Relaxed structures from a DFT study of the reaction Ge-H* + Ta(NMe2)5 → Ge-NMe2* + TaH(NMe2)4 (ligand's swap with surface hydrogen) on Ge(100)-(2×1), with one H on each dimer atom

They can include metastable forms and reference structures, such as a clean host or a free molecule. Learned potentials proposed many of the starting structures, and made any amorphous part.

A slab (C10Ge56H54N5Ta), relaxed in r2SCAN+rVV10 with the first 32 atoms held:
126
Lattice="11.3135 0 0 0 11.3135 0 0 0 30" pbc="T T F"
H 3.677 0.849 6.007
H 9.331 0.846 6
H 4.808 1.98 6.007
H 10.467 1.982 6
H 0.846 3.674 6
H 6.505 3.677 6.007
H 1.982 4.811 6
H 7.637 4.808 6.007
H 3.674 6.503 6
H 9.334 6.505 6.007
H 4.811 7.639 6
H 10.465 7.637 6.007
H 0.849 9.334 6.007
H 6.503 9.331 6
H 1.98 10.465 6.007
H 7.639 10.467 6
Ge 2.828 0 6.937
Ge 8.485 0 6.937
Ge 0 2.828 6.937
Ge 5.657 2.828 6.937
Ge 2.828 5.657 6.937
Ge 8.485 5.657 6.937
Ge 0 8.485 6.937
Ge 5.657 8.485 6.937
Ge 1.414 1.414 8.352
Ge 7.071 1.414 8.352
Ge 4.243 4.243 8.352
Ge 9.899 4.243 8.352
Ge 1.414 7.071 8.352
Ge 7.071 7.071 8.352
Ge 4.243 9.899 8.352
Ge 9.899 9.899 8.352
Ge 11.29 0.022 9.757
Ge 8.506 2.807 9.759
Ge 2.806 2.85 9.756
Ge 0.018 5.639 9.759
Ge 5.636 5.68 9.757
Ge 2.85 8.464 9.759
Ge 8.464 8.506 9.76
Ge 5.685 11.286 9.756
Ge 4.247 1.409 11.072
Ge 7.073 4.248 11.084
Ge 9.896 7.073 11.093
Ge 1.409 9.898 11.082
Ge 1.41 4.245 11.247
Ge 9.894 1.408 11.254
Ge 4.25 7.077 11.252
Ge 7.076 9.896 11.26
Ge 5.66 2.821 12.431
Ge 2.835 11.309 12.431
Ge 8.48 5.661 12.46
Ge 11.307 8.493 12.455
Ge 11.306 2.828 12.702
Ge 2.828 5.663 12.695
Ge 5.667 8.484 12.725
Ge 8.487 11.307 12.729
Ge 1.496 1.333 13.972
Ge 6.985 1.497 14.003
Ge 4.32 4.161 13.967
Ge 9.815 4.318 14.004
Ge 7.159 6.991 14.037
Ge 1.34 7.155 13.99
Ge 9.981 9.813 14.038
Ge 4.163 9.983 13.999
Ge 5.098 0.556 15.241
Ge 3.341 2.316 15.23
Ge 6.169 5.108 15.248
Ge 7.948 3.356 15.266
Ge 10.809 6.169 15.253
Ge 9.038 7.935 15.307
Ge 2.308 9.012 15.256
Ge 0.558 10.791 15.252
H 5.442 0.214 16.697
H 2.965 2.695 16.673
H 8.312 2.976 16.711
H 5.732 5.447 16.682
H 11.238 5.754 16.669
H 2.685 8.631 16.698
H 0.238 11.208 16.696
H 8.681 8.291 16.771
H 7.967 11.196 16.89
H 5.599 7.951 17.052
H 6.348 9.528 17.367
H 9.509 10.508 17.425
H 7.676 6.218 17.727
C 5.772 8.723 17.821
H 0.286 8.78 17.761
C 8.654 11.099 17.751
H 9.224 5.361 17.858
H 9.005 0.804 17.983
H 4.781 9.115 18.097
H 10.863 7.278 18.346
C 8.359 5.738 18.428
H 6.162 0.179 18.631
H 5.529 6.286 18.74
C 11.281 8.23 18.663
H 7.853 4.852 18.845
N 8.021 10.486 18.889
N 6.467 8.18 18.966
H 11.282 10.824 18.977
H 0.88 8.039 19.249
N 10.311 8.985 19.421
C 6.94 11.311 19.389
N 8.76 6.659 19.46
C 5.724 7.054 19.503
H 7.32 0.983 19.7
Ta 8.32 8.636 19.686
C 10.893 10.252 19.832
H 10.567 5.612 19.859
H 4.744 7.386 19.877
H 6.265 6.584 20.326
H 6.458 10.848 20.251
H 10.159 10.873 20.347
C 9.683 6.018 20.376
H 0.426 10.08 20.513
H 9.198 5.176 20.892
H 10.037 6.719 21.133
H 5.945 8.84 21.549
N 8.047 8.879 21.634
H 10.09 8.98 22.116
C 6.748 8.921 22.281
C 9.118 8.999 22.606
H 6.616 9.861 22.834
H 6.64 8.098 23.001
H 9.034 9.939 23.169
H 9.083 8.175 23.333

A slab (C10Ge56H54N5Ta), relaxed in r2SCAN+rVV10 with the first 32 atoms held:
126
Lattice="11.3135 0 0 0 11.3135 0 0 0 30" pbc="T T F"
H 3.677 0.849 6.007
H 9.331 0.846 6
H 4.808 1.98 6.007
H 10.467 1.982 6
H 0.846 3.674 6
H 6.505 3.677 6.007
H 1.982 4.811 6
H 7.637 4.808 6.007
H 3.674 6.503 6
H 9.334 6.505 6.007
H 4.811 7.639 6
H 10.465 7.637 6.007
H 0.849 9.334 6.007
H 6.503 9.331 6
H 1.98 10.465 6.007
H 7.639 10.467 6
Ge 2.828 0 6.937
Ge 8.485 0 6.937
Ge 0 2.828 6.937
Ge 5.657 2.828 6.937
Ge 2.828 5.657 6.937
Ge 8.485 5.657 6.937
Ge 0 8.485 6.937
Ge 5.657 8.485 6.937
Ge 1.414 1.414 8.352
Ge 7.071 1.414 8.352
Ge 4.243 4.243 8.352
Ge 9.899 4.243 8.352
Ge 1.414 7.071 8.352
Ge 7.071 7.071 8.352
Ge 4.243 9.899 8.352
Ge 9.899 9.899 8.352
Ge 11.291 0.021 9.757
Ge 8.507 2.806 9.758
Ge 2.806 2.85 9.756
Ge 0.018 5.639 9.758
Ge 5.635 5.681 9.756
Ge 2.85 8.464 9.759
Ge 8.464 8.507 9.759
Ge 5.684 11.286 9.756
Ge 4.246 1.409 11.074
Ge 7.072 4.248 11.081
Ge 9.897 7.074 11.092
Ge 1.41 9.898 11.085
Ge 1.411 4.245 11.247
Ge 9.894 1.407 11.253
Ge 4.25 7.078 11.253
Ge 7.075 9.897 11.259
Ge 5.661 2.823 12.43
Ge 2.835 11.309 12.435
Ge 8.478 5.662 12.453
Ge 11.308 8.491 12.457
Ge 11.307 2.827 12.699
Ge 2.828 5.664 12.698
Ge 5.665 8.486 12.726
Ge 8.487 11.306 12.727
Ge 1.496 1.336 13.974
Ge 6.986 1.498 14.001
Ge 4.323 4.163 13.969
Ge 9.813 4.316 13.993
Ge 7.16 6.992 14.033
Ge 1.339 7.155 13.997
Ge 9.981 9.812 14.037
Ge 4.162 9.983 14.006
Ge 5.102 0.559 15.242
Ge 3.343 2.318 15.231
Ge 6.174 5.109 15.248
Ge 10.803 6.162 15.248
Ge 7.951 3.357 15.262
Ge 9.036 7.933 15.305
Ge 2.303 9.016 15.265
Ge 0.551 10.795 15.253
H 5.452 0.227 16.698
H 2.97 2.699 16.674
H 8.323 2.984 16.708
H 5.742 5.451 16.683
H 11.218 5.731 16.664
H 2.678 8.638 16.708
H 0.22 11.213 16.695
H 8.683 8.294 16.767
H 5.786 7.987 16.87
H 7.991 0.191 17.176
H 6.579 9.533 17.222
H 0.083 8.79 17.559
C 5.932 8.763 17.643
H 9.535 10.79 17.679
H 4.941 9.207 17.828
H 7.552 6.125 17.939
C 8.66 0.016 18.037
H 9.134 5.328 18.033
H 10.654 7.307 18.175
H 8.978 1.009 18.389
C 11.131 8.237 18.478
C 8.279 5.695 18.624
H 6.102 0.134 18.657
H 5.39 6.409 18.698
N 6.5 8.216 18.851
H 0.769 7.997 18.978
H 0.07 10.784 19.037
H 7.827 4.811 19.101
N 7.996 10.58 19.076
N 10.261 9.003 19.334
C 5.611 7.218 19.412
C 6.787 11.266 19.498
N 8.695 6.677 19.597
H 4.648 7.671 19.688
Ta 8.287 8.67 19.72
C 10.964 10.164 19.845
H 7.031 0.935 19.93
H 10.592 5.757 19.858
H 6.043 6.763 20.304
H 6.248 10.687 20.25
C 9.739 6.126 20.446
H 10.303 10.796 20.438
H 0.494 9.854 20.48
H 9.355 5.273 21.025
H 10.111 6.876 21.145
N 8.003 8.877 21.673
H 8.414 10.939 21.725
H 7.542 6.858 22.032
C 8.173 10.122 22.402
C 7.625 7.8 22.57
H 7.253 10.386 22.942
H 6.661 8.01 23.054
H 8.978 10.037 23.144
H 8.373 7.674 23.366

A slab (C10Ge56H54N5Ta), relaxed in r2SCAN+rVV10 with the first 32 atoms held:
126
Lattice="11.3135 0 0 0 11.3135 0 0 0 30" pbc="T T F"
H 3.677 0.849 6.007
H 9.331 0.846 6
H 4.808 1.98 6.007
H 10.467 1.982 6
H 0.846 3.674 6
H 6.505 3.677 6.007
H 1.982 4.811 6
H 7.637 4.808 6.007
H 3.674 6.503 6
H 9.334 6.505 6.007
H 4.811 7.639 6
H 10.465 7.637 6.007
H 0.849 9.334 6.007
H 6.503 9.331 6
H 1.98 10.465 6.007
H 7.639 10.467 6
Ge 2.828 0 6.937
Ge 8.485 0 6.937
Ge 0 2.828 6.937
Ge 5.657 2.828 6.937
Ge 2.828 5.657 6.937
Ge 8.485 5.657 6.937
Ge 0 8.485 6.937
Ge 5.657 8.485 6.937
Ge 1.414 1.414 8.352
Ge 7.071 1.414 8.352
Ge 4.243 4.243 8.352
Ge 9.899 4.243 8.352
Ge 1.414 7.071 8.352
Ge 7.071 7.071 8.352
Ge 4.243 9.899 8.352
Ge 9.899 9.899 8.352
Ge 11.289 0.022 9.758
Ge 2.808 2.849 9.759
Ge 8.506 2.806 9.757
Ge 0.02 5.635 9.757
Ge 5.635 5.677 9.758
Ge 2.853 8.463 9.755
Ge 8.463 8.51 9.758
Ge 5.68 11.29 9.758
Ge 4.245 1.411 11.085
Ge 7.069 4.239 11.085
Ge 9.899 7.074 11.082
Ge 1.415 9.899 11.077
Ge 1.412 4.241 11.25
Ge 9.892 1.412 11.254
Ge 4.246 7.074 11.252
Ge 7.073 9.903 11.258
Ge 2.824 -0.001 12.441
Ge 8.477 5.665 12.439
Ge 0.008 8.484 12.44
Ge 5.663 2.818 12.451
Ge 8.484 0.002 12.729
Ge 11.305 2.827 12.706
Ge 2.828 5.658 12.702
Ge 5.661 8.489 12.716
Ge 1.487 1.331 13.995
Ge 6.987 1.496 14.037
Ge 4.322 4.163 13.983
Ge 9.812 4.331 13.985
Ge 7.16 6.999 14.011
Ge 1.337 7.148 13.998
Ge 9.989 9.809 13.999
Ge 4.157 9.983 13.998
Ge 3.34 2.315 15.245
Ge 10.786 6.18 15.25
Ge 5.088 0.542 15.265
Ge 7.95 3.39 15.261
Ge 6.17 5.135 15.251
Ge 9.034 7.954 15.266
Ge 2.306 9.007 15.261
Ge 0.543 10.771 15.256
H 9.036 0.27 16.587
H 5.384 0.166 16.726
H 2.965 2.693 16.69
H 8.347 3.072 16.713
H 5.76 5.477 16.691
H 11.167 5.776 16.685
H 8.698 8.362 16.708
H 2.684 8.635 16.707
H 0.183 11.141 16.706
H 6.418 8.07 16.891
H 7.702 10.498 17.019
C 8.265 0.061 17.344
H 7.581 0.92 17.362
H 7.95 6.42 17.757
C 6.203 8.356 17.933
H 5.849 9.386 17.94
H 10.584 9.096 18.072
H 10.5 1.13 18.331
H 5.382 7.705 18.269
H 10.687 7.364 18.434
N 8.861 11.158 18.645
C 7.756 6.798 18.776
N 7.394 8.202 18.753
C 10.797 8.373 18.861
C 9.69 0.963 19.053
H 9.101 1.891 19.107
H 6.938 6.182 19.18
H 0.54 8.486 19.151
H 8.645 6.63 19.377
H 5.196 0.728 19.659
Ta 8.244 9.722 19.847
H 4.308 9.758 19.85
H 10.132 0.784 20.032
H 6.902 1.036 20.034
N 9.929 8.583 20.004
N 6.319 10.329 20.161
C 6.035 0.432 20.306
H 5.376 8.484 20.475
C 5.157 9.551 20.52
H 10.279 6.644 20.78
C 10.307 7.702 21.085
H 5.754 0.694 21.338
H 0.021 7.901 21.424
H 4.811 9.783 21.54
H 10.719 10.401 21.486
N 8.631 10.292 21.762
H 9.635 7.824 21.936
C 9.974 10.536 22.267
H 6.679 10.24 22.543
H 10.05 0.25 22.651
C 7.699 10.421 22.867
H 10.226 9.866 23.101
H 7.752 0.109 23.316
H 7.936 9.704 23.668

A slab (C10Ge56H54N5Ta), relaxed in r2SCAN+rVV10 with the first 32 atoms held:
126
Lattice="11.3135 0 0 0 11.3135 0 0 0 30" pbc="T T F"
H 3.677 0.848 6.007
H 9.331 0.846 6
H 4.808 1.98 6.007
H 10.467 1.982 6
H 0.846 3.674 6
H 6.505 3.677 6.007
H 1.982 4.811 6
H 7.637 4.808 6.007
H 3.674 6.503 6
H 9.334 6.505 6.007
H 4.811 7.639 6
H 10.465 7.637 6.007
H 0.848 9.334 6.007
H 6.503 9.331 6
H 1.98 10.465 6.007
H 7.639 10.467 6
Ge 2.828 0 6.937
Ge 8.485 0 6.937
Ge 0 2.828 6.937
Ge 5.657 2.828 6.937
Ge 2.828 5.657 6.937
Ge 8.485 5.657 6.937
Ge 0 8.485 6.937
Ge 5.657 8.485 6.937
Ge 1.414 1.414 8.352
Ge 7.071 1.414 8.352
Ge 4.243 4.243 8.352
Ge 9.899 4.243 8.352
Ge 1.414 7.071 8.352
Ge 7.071 7.071 8.352
Ge 4.243 9.899 8.352
Ge 9.899 9.899 8.352
Ge 11.29 0.021 9.757
Ge 8.507 2.806 9.758
Ge 2.807 2.85 9.756
Ge 0.018 5.639 9.758
Ge 5.634 5.681 9.756
Ge 2.85 8.464 9.759
Ge 8.464 8.507 9.76
Ge 5.684 11.286 9.756
Ge 4.246 1.409 11.073
Ge 7.072 4.247 11.08
Ge 9.897 7.073 11.091
Ge 1.41 9.898 11.084
Ge 1.411 4.245 11.247
Ge 9.894 1.406 11.253
Ge 4.25 7.078 11.253
Ge 7.074 9.896 11.26
Ge 5.66 2.823 12.429
Ge 2.835 11.308 12.436
Ge 8.478 5.661 12.451
Ge 11.308 8.491 12.455
Ge 11.307 2.827 12.698
Ge 2.828 5.664 12.697
Ge 5.665 8.485 12.727
Ge 8.486 11.306 12.727
Ge 1.495 1.335 13.974
Ge 6.986 1.498 14
Ge 4.322 4.162 13.968
Ge 9.812 4.316 13.991
Ge 7.16 6.991 14.031
Ge 1.339 7.155 13.995
Ge 9.98 9.811 14.034
Ge 4.161 9.983 14.007
Ge 5.101 0.559 15.241
Ge 3.342 2.318 15.23
Ge 6.174 5.109 15.246
Ge 10.802 6.162 15.244
Ge 7.951 3.358 15.261
Ge 9.036 7.932 15.301
Ge 2.302 9.014 15.264
Ge 0.551 10.793 15.252
H 5.453 0.232 16.698
H 2.968 2.697 16.674
H 8.323 2.985 16.706
H 5.742 5.452 16.68
H 11.218 5.731 16.66
H 2.675 8.635 16.707
H 0.219 11.21 16.694
H 5.79 8.013 16.846
H 8.682 8.29 16.762
H 7.982 0.191 17.179
H 6.581 9.553 17.222
H 0.064 8.749 17.558
C 5.932 8.779 17.629
H 9.521 10.769 17.666
H 4.939 9.219 17.815
H 7.562 6.115 17.934
C 8.656 0.006 18.034
H 9.148 5.328 18.057
H 10.635 7.277 18.2
H 8.992 0.995 18.383
C 11.116 8.21 18.487
C 8.28 5.688 18.632
H 5.379 6.415 18.639
H 6.098 0.136 18.666
N 6.493 8.214 18.833
H 0.755 7.976 18.987
H 0.064 10.764 19.006
H 7.824 4.8 19.098
N 7.991 10.578 19.078
N 10.25 8.991 19.334
C 5.6 7.207 19.371
C 6.789 11.275 19.503
N 8.671 6.671 19.615
H 4.636 7.658 19.653
Ta 8.273 8.666 19.72
C 10.961 10.157 19.824
H 7.042 0.948 19.921
H 10.569 5.765 19.923
H 6.026 6.732 20.254
H 6.255 10.707 20.266
H 10.307 10.8 20.413
C 9.695 6.12 20.488
H 0.493 9.851 20.458
H 9.303 5.259 21.048
H 10.041 6.866 21.206
N 7.977 8.884 21.669
H 8.462 10.929 21.721
H 7.442 6.882 22.027
C 8.184 10.123 22.398
C 7.549 7.823 22.563
H 7.269 10.423 22.928
H 6.585 8.067 23.03
H 8.978 10.011 23.148
H 8.278 7.674 23.372

A slab (C2Ge56H29N), relaxed in r2SCAN+rVV10 with the first 32 atoms held:
88
Lattice="11.3135 0 0 0 11.3135 0 0 0 30" pbc="T T F"
H 3.677 0.849 6.007
H 9.331 0.846 6
H 4.808 1.98 6.007
H 10.467 1.982 6
H 0.846 3.674 6
H 6.505 3.677 6.007
H 1.982 4.811 6
H 7.637 4.808 6.007
H 3.674 6.503 6
H 9.334 6.505 6.007
H 4.811 7.639 6
H 10.465 7.637 6.007
H 0.849 9.334 6.007
H 6.503 9.331 6
H 1.98 10.465 6.007
H 7.639 10.467 6
Ge 2.828 0 6.937
Ge 8.485 0 6.937
Ge 0 2.828 6.937
Ge 5.657 2.828 6.937
Ge 2.828 5.657 6.937
Ge 8.485 5.657 6.937
Ge 0 8.485 6.937
Ge 5.657 8.485 6.937
Ge 1.414 1.414 8.352
Ge 7.071 1.414 8.352
Ge 4.243 4.243 8.352
Ge 9.899 4.243 8.352
Ge 1.414 7.071 8.352
Ge 7.071 7.071 8.352
Ge 4.243 9.899 8.352
Ge 9.899 9.899 8.352
Ge 11.291 0.02 9.758
Ge 8.507 2.805 9.755
Ge 2.807 2.85 9.759
Ge 0.023 5.636 9.759
Ge 5.635 5.679 9.757
Ge 2.847 8.465 9.758
Ge 8.463 8.508 9.759
Ge 5.68 11.291 9.758
Ge 4.245 1.413 11.084
Ge 7.07 4.238 11.08
Ge 9.901 7.074 11.086
Ge 1.408 9.895 11.09
Ge 9.895 1.411 11.249
Ge 4.242 7.074 11.25
Ge 1.415 4.244 11.253
Ge 7.074 9.904 11.256
Ge 5.659 2.828 12.448
Ge 8.488 5.65 12.438
Ge 2.831 11.309 12.442
Ge 11.3 8.491 12.463
Ge 8.49 0 12.722
Ge -0.001 2.821 12.703
Ge 2.833 5.66 12.71
Ge 5.658 8.487 12.71
Ge 1.497 1.331 13.99
Ge 6.988 1.497 14.012
Ge 4.327 4.166 14.001
Ge 9.817 4.311 13.993
Ge 7.147 6.976 13.988
Ge 1.338 7.153 14.002
Ge 9.963 9.814 14.038
Ge 4.161 9.982 14.007
Ge 3.348 2.307 15.249
Ge 5.11 0.544 15.263
Ge 7.953 3.365 15.267
Ge 6.186 5.128 15.266
Ge 10.811 6.15 15.257
Ge 9.018 7.884 15.274
Ge 2.296 9.018 15.266
Ge 0.535 10.79 15.259
H 6.513 8.746 16.434
H 5.456 0.187 16.719
H 2.968 2.681 16.693
H 8.341 2.998 16.711
H 5.807 5.519 16.704
H 11.187 5.756 16.696
H 2.675 8.639 16.71
H 0.187 11.196 16.702
H 7.548 10.131 16.845
N 8.46 8.203 17.016
C 7.309 9.085 17.103
H 9.832 9.633 17.823
H 10.366 7.937 17.86
C 9.498 8.592 17.957
H 6.913 9.079 18.125
H 9.118 8.494 18.98

A slab (C2Ge56H29N), relaxed in r2SCAN+rVV10 with the first 32 atoms held:
88
Lattice="11.3135 0 0 0 11.3135 0 0 0 30" pbc="T T F"
H 3.677 0.849 6.007
H 9.331 0.846 6
H 4.808 1.98 6.007
H 10.467 1.982 6
H 0.846 3.674 6
H 6.505 3.677 6.007
H 1.982 4.811 6
H 7.637 4.808 6.007
H 3.674 6.503 6
H 9.334 6.505 6.007
H 4.811 7.639 6
H 10.465 7.637 6.007
H 0.849 9.334 6.007
H 6.503 9.331 6
H 1.98 10.465 6.007
H 7.639 10.467 6
Ge 2.828 0 6.937
Ge 8.485 0 6.937
Ge 0 2.828 6.937
Ge 5.657 2.828 6.937
Ge 2.828 5.657 6.937
Ge 8.485 5.657 6.937
Ge 0 8.485 6.937
Ge 5.657 8.485 6.937
Ge 1.414 1.414 8.352
Ge 7.071 1.414 8.352
Ge 4.243 4.243 8.352
Ge 9.899 4.243 8.352
Ge 1.414 7.071 8.352
Ge 7.071 7.071 8.352
Ge 4.243 9.899 8.352
Ge 9.899 9.899 8.352
Ge 11.291 0.022 9.759
Ge 8.506 2.81 9.758
Ge 2.806 2.851 9.758
Ge 0.021 5.635 9.758
Ge 5.635 5.679 9.759
Ge 2.849 8.464 9.756
Ge 8.463 8.506 9.759
Ge 5.681 11.289 9.756
Ge 4.245 1.412 11.078
Ge 7.074 4.247 11.089
Ge 9.9 7.072 11.086
Ge 1.414 9.897 11.084
Ge 9.898 1.417 11.251
Ge 1.413 4.244 11.255
Ge 4.236 7.069 11.251
Ge 7.072 9.898 11.255
Ge 2.832 -0.001 12.44
Ge 5.661 2.822 12.44
Ge 0.005 8.479 12.448
Ge 8.49 5.661 12.457
Ge 8.49 0 12.711
Ge 11.311 2.831 12.713
Ge 2.825 5.658 12.718
Ge 5.647 8.484 12.708
Ge 1.503 1.337 13.992
Ge 6.991 1.491 14
Ge 4.324 4.15 13.992
Ge 9.823 4.33 14.015
Ge 7.132 6.987 14.005
Ge 1.325 7.148 14.018
Ge 9.989 9.821 13.995
Ge 4.158 9.981 14.003
Ge 5.132 0.525 15.263
Ge 3.365 2.291 15.258
Ge 7.955 3.353 15.259
Ge 6.18 5.108 15.256
Ge 10.767 6.198 15.282
Ge 8.974 7.99 15.268
Ge 2.292 9.021 15.263
Ge 0.534 10.797 15.251
H 5.509 0.144 16.706
H 2.984 2.673 16.699
H 8.324 2.975 16.704
H 5.783 5.468 16.697
H 11.174 5.794 16.713
H 2.672 8.653 16.71
H 0.162 11.198 16.689
H 6.426 8.185 16.752
N 8.468 8.637 16.934
C 7.211 8.203 17.51
H 10.462 9.041 17.463
C 9.525 8.725 17.926
H 7.264 7.205 17.974
H 6.906 8.915 18.286
H 9.707 7.771 18.445
H 9.261 9.474 18.682

A slab (C2Ge56H29N), relaxed in r2SCAN+rVV10 with the first 32 atoms held:
88
Lattice="11.3135 0 0 0 11.3135 0 0 0 30" pbc="T T F"
H 3.677 0.849 6.007
H 9.331 0.846 6
H 4.808 1.98 6.007
H 10.467 1.982 6
H 0.846 3.674 6
H 6.505 3.677 6.007
H 1.982 4.811 6
H 7.637 4.808 6.007
H 3.674 6.503 6
H 9.334 6.505 6.007
H 4.811 7.639 6
H 10.465 7.637 6.007
H 0.849 9.334 6.007
H 6.503 9.331 6
H 1.98 10.465 6.007
H 7.639 10.467 6
Ge 2.828 0 6.937
Ge 8.485 0 6.937
Ge 0 2.828 6.937
Ge 5.657 2.828 6.937
Ge 2.828 5.657 6.937
Ge 8.485 5.657 6.937
Ge 0 8.485 6.937
Ge 5.657 8.485 6.937
Ge 1.414 1.414 8.352
Ge 7.071 1.414 8.352
Ge 4.243 4.243 8.352
Ge 9.899 4.243 8.352
Ge 1.414 7.071 8.352
Ge 7.071 7.071 8.352
Ge 4.243 9.899 8.352
Ge 9.899 9.899 8.352
Ge 11.291 0.022 9.757
Ge 2.807 2.85 9.758
Ge 8.505 2.81 9.758
Ge 0.021 5.634 9.758
Ge 5.637 5.678 9.758
Ge 2.852 8.463 9.754
Ge 8.462 8.507 9.759
Ge 5.679 11.29 9.758
Ge 4.244 1.412 11.083
Ge 7.076 4.249 11.09
Ge 9.896 7.069 11.085
Ge 1.418 9.899 11.079
Ge 9.896 1.414 11.249
Ge 4.246 7.074 11.249
Ge 1.413 4.242 11.253
Ge 7.067 9.895 11.256
Ge 5.661 2.825 12.442
Ge 0.007 8.481 12.436
Ge 2.83 11.311 12.446
Ge 8.479 5.671 12.464
Ge 11.311 2.824 12.708
Ge 2.836 5.658 12.703
Ge 5.657 8.479 12.722
Ge 8.484 11.311 12.71
Ge 1.492 1.329 13.997
Ge 6.99 1.495 14.006
Ge 4.325 4.158 13.991
Ge 9.818 4.32 14
Ge 7.157 7.007 14.041
Ge 1.346 7.153 13.993
Ge 9.995 9.822 13.987
Ge 4.161 9.981 14.01
Ge 3.349 2.306 15.249
Ge 5.113 0.545 15.262
Ge 7.955 3.359 15.264
Ge 6.182 5.119 15.259
Ge 10.824 6.157 15.259
Ge 9.089 7.951 15.276
Ge 2.291 9.018 15.265
Ge 0.53 10.785 15.262
H 8.16 10.436 16.405
H 5.472 0.193 16.716
H 2.973 2.685 16.693
H 8.335 2.982 16.708
H 5.781 5.465 16.703
H 11.222 5.775 16.695
H 2.654 8.636 16.71
H 0.143 11.164 16.701
H 6.813 9.373 16.869
N 8.77 8.518 17.015
C 7.858 9.645 17.098
H 7.4 7.088 17.836
H 9.12 6.643 17.898
C 8.421 7.478 17.972
H 7.876 10.063 18.11
H 8.489 7.885 18.986

A slab (C2Ge56H29N), relaxed in r2SCAN+rVV10 with the first 32 atoms held:
88
Lattice="11.3135 0 0 0 11.3135 0 0 0 30" pbc="T T F"
H 3.677 0.848 6.007
H 9.331 0.846 6
H 4.808 1.98 6.007
H 10.467 1.982 6
H 0.846 3.674 6
H 6.505 3.677 6.007
H 1.982 4.811 6
H 7.637 4.808 6.007
H 3.674 6.503 6
H 9.334 6.505 6.007
H 4.811 7.639 6
H 10.465 7.637 6.007
H 0.848 9.334 6.007
H 6.503 9.331 6
H 1.98 10.465 6.007
H 7.639 10.467 6
Ge 2.828 0 6.937
Ge 8.485 0 6.937
Ge 0 2.828 6.937
Ge 5.657 2.828 6.937
Ge 2.828 5.657 6.937
Ge 8.485 5.657 6.937
Ge 0 8.485 6.937
Ge 5.657 8.485 6.937
Ge 1.414 1.414 8.352
Ge 7.071 1.414 8.352
Ge 4.243 4.243 8.352
Ge 9.899 4.243 8.352
Ge 1.414 7.071 8.352
Ge 7.071 7.071 8.352
Ge 4.243 9.899 8.352
Ge 9.899 9.899 8.352
Ge 11.291 0.022 9.758
Ge 2.806 2.85 9.758
Ge 8.506 2.81 9.759
Ge 0.021 5.634 9.759
Ge 5.637 5.679 9.758
Ge 2.851 8.464 9.755
Ge 8.463 8.507 9.76
Ge 5.679 11.29 9.758
Ge 4.243 1.412 11.083
Ge 7.076 4.25 11.089
Ge 9.897 7.069 11.087
Ge 1.417 9.9 11.08
Ge 4.245 7.075 11.249
Ge 9.896 1.414 11.25
Ge 1.412 4.241 11.253
Ge 7.068 9.896 11.257
Ge 2.829 -0.001 12.447
Ge 5.661 2.826 12.44
Ge 0.007 8.483 12.44
Ge 8.48 5.67 12.463
Ge 11.31 2.824 12.71
Ge 2.835 5.658 12.703
Ge 5.657 8.481 12.719
Ge 8.484 11.312 12.712
Ge 1.491 1.329 14
Ge 6.988 1.497 14.006
Ge 4.325 4.159 13.988
Ge 9.818 4.32 14.002
Ge 7.155 7.007 14.035
Ge 1.346 7.154 13.995
Ge 9.995 9.824 13.993
Ge 4.162 9.983 14.007
Ge 3.349 2.308 15.248
Ge 5.113 0.547 15.261
Ge 7.952 3.362 15.265
Ge 6.179 5.123 15.257
Ge 10.821 6.16 15.259
Ge 9.083 7.951 15.275
Ge 2.298 9.017 15.265
Ge 0.533 10.783 15.268
H 8.155 10.429 16.424
H 5.473 0.198 16.715
H 2.976 2.689 16.691
H 8.329 2.983 16.709
H 5.773 5.469 16.701
H 11.216 5.78 16.697
H 2.679 8.631 16.705
H 0.149 11.164 16.707
H 6.8 9.369 16.873
N 8.751 8.503 17.016
C 7.846 9.634 17.108
H 9.056 6.597 17.849
H 7.354 7.109 17.842
C 8.392 7.457 17.961
H 7.863 10.042 18.124
H 8.501 7.835 18.983

A molecule (C8H25N4Ta), relaxed in r2SCAN+rVV10:
38
C8H25N4Ta
H 0.015 0.644 -2.019
Ta 0.014 0.127 -0.32
C -1.159 -2.564 -0.464
N -0.789 -1.439 -1.31
C -1.096 -1.727 -2.691
H -2.234 -2.782 -0.537
H -0.93 -2.362 0.585
H -0.619 -3.477 -0.755
H -0.817 -0.885 -3.319
H -2.169 -1.931 -2.827
H -0.56 -2.623 -3.04
C 0.022 3.183 -0.091
N 0.815 1.967 -0.062
C 2.187 2.272 -0.43
H -1.012 2.977 0.183
H 0.026 3.646 -1.088
H 0.427 3.923 0.614
H 2.249 2.709 -1.437
H 2.801 1.372 -0.414
H 2.619 3 0.27
C -1.451 1.017 2.177
N -1.566 0.473 0.837
C -2.948 0.187 0.501
H -0.414 1.266 2.406
H -1.813 0.303 2.93
H -2.045 1.935 2.283
H -3.556 1.101 0.53
H -3.018 -0.238 -0.5
H -3.391 -0.522 1.215
C 2.227 -0.496 1.654
N 1.587 -0.852 0.401
C 2.214 -2.017 -0.196
H 1.778 0.404 2.074
H 2.143 -1.306 2.391
H 3.298 -0.298 1.506
H 3.274 -1.825 -0.41
H 2.17 -2.882 0.481
H 1.72 -2.28 -1.131
